B3LYP-D4/C-PCM gives the second intermediate in the aqueous cleavage of the Si-Ge bond of Si(OH)2-Ge on an edge of a ten-atom cage cut from silicon and capped with H, as on a (100) face, with Si elsewhere (a cluster model of SiGe) by HF (3 further explicit waters, etchant at 1 mol/L, associative path; at this point: with the bond broken and a new group on the center) a Si-Ge distance (bond to the leaving group) of 4.248 Å, a Si-F distance (new bond) of 1.623 Å and an angle between the new bond and the bond to the leaving group of 98 degrees.